Task: estimate the DD-RSH-CAM result for a vacant O site in AsCaFMgO4 in #15 (at (0.18, 0.44, 0.92), Wyckoff 8f) (remark: further charges may be stable).
Answer: (2+/0) thermodynamic transition level above the valence band edge 4.66 eV and (2+/0) thermodynamic transition level below the conduction band edge 4.17 eV

Q: What does r2SCAN with HSE06 band edges give for C on the O site in zincblende zinc monoxide?
A: The (+/0) thermodynamic transition level above the valence band edge is 1.29 eV, the (0/-) thermodynamic transition level above the valence band edge is 2.28 eV and the (0/-) thermodynamic transition level below the conduction band edge is 0.12 eV.

Task: estimate the HSE result for a vacant Au site in Au2K2S4Sn in #2 (2i site at (0.47, 0.28, 0.18)).
Answer: (+/-) thermodynamic transition level above the valence band edge 1.00 eV and (+/-) thermodynamic transition level below the conduction band edge 1.66 eV

Q: What does r2SCAN+rVV10 with HSE06 band edges give for an interstitial H atom in O9Se2V2 in #14 (remark: further charges may be stable)?
A: The (+/0) thermodynamic transition level above the valence band edge is 2.40 eV and the (+/0) thermodynamic transition level below the conduction band edge is 0.90 eV.

Q: What does r2SCAN+rVV10 with HSE06 band edges give for a vacant Zn site in chalcopyrite Sb2SiZn?
A: The (0/-) thermodynamic transition level above the valence band edge is 0.01 eV, the (0/-) thermodynamic transition level below the conduction band edge is 1.16 eV, the (-/2-) thermodynamic transition level above the valence band edge is 0.06 eV and the (-/2-) thermodynamic transition level below the conduction band edge is 1.12 eV.

Task: estimate the HSE result for F on O's site next to N on O's site in monoclinic HfO2 in P21/c (remark: F_O–N_O(+6) may not be converged).
Answer: (6+/5+) thermodynamic transition level above the valence band edge 0.33 eV and (6+/5+) thermodynamic transition level below the conduction band edge 5.36 eV

Q: What does HSE give for a vacant Se site in Se5Si2Sr2 in #14 (crystallographic site 4e, x/a = 0.09, y/b = 0.08, z/c = 0.94) (remark: further charges may be stable)?
A: The (2+/0) thermodynamic transition level above the valence band edge is 0.76 eV, the (2+/0) thermodynamic transition level below the conduction band edge is 2.09 eV, the (0/2-) thermodynamic transition level above the valence band edge is 2.42 eV and the (0/2-) thermodynamic transition level below the conduction band edge is 0.43 eV.

Q: What does r2SCAN with HSE06 band edges give for interstitial P in chalcopyrite CdGeP2 in I-42d?
A: The (+/0) thermodynamic transition level above the valence band edge is 0.82 eV, the (+/0) thermodynamic transition level below the conduction band edge is 0.85 eV, the (0/-) thermodynamic transition level above the valence band edge is 1.14 eV and the (0/-) thermodynamic transition level below the conduction band edge is 0.53 eV.